DFT results

When LaPtGe2Si (I4mm) is calculated with SevenNet-l3i5 (machine-learned potential), the lowest Γ-point phonon frequency excluding acoustic modes (imaginary reported as negative) is 68.77 1/cm.